Calculated properties

| Formula | Space group | Method | Result |
|---|---|---|---|
| orthorhombic GaBSbP | I2₁2₁2₁ | PBE | volumetric mass density 5.007 g/cm^3; average distance from each atom to its closest neighbor 2.204 angstrom; unit-cell parameter a 5.298 angstrom; cell parameter along the b axis 5.339 angstrom; unit-cell parameter c 10.94 angstrom; P–neighbour distance averaged over the 4 closest atoms 2.193 angstrom |
| hexagonal Hf₃Sn₃O₂ | P6̄2m | PBEsol | volumetric mass density 9.904 g/cm^3; average distance from each atom to its closest neighbor 2.411 angstrom; unit-cell parameter a 6.355 angstrom; unit-cell parameter c 4.427 angstrom; Sn–neighbour distance averaged over the 2 closest atoms 3.046 angstrom |
| trigonal Sn₂W₂S₄Te₃Se | P3m1 | rVV10 | volumetric mass density 6.646 g/cm^3; average distance from each atom to its closest neighbor 2.680 angstrom; unit-cell parameter a 3.527 angstrom; unit-cell parameter c 27.72 angstrom; Se–neighbour distance averaged over the 3 closest atoms 2.753 angstrom; Te–neighbour distance averaged over the 3 closest atoms 3.033 angstrom |
| rhombohedral Na₅CuSb₂ | R3̄m | PBEsol | volumetric mass density 3.343 g/cm^3; average distance from each atom to its closest neighbor 2.910 angstrom; unit-cell parameter a 5.275 angstrom; unit-cell parameter c 26.10 angstrom; Na–neighbour distance averaged over the 7 closest atoms 3.274 angstrom |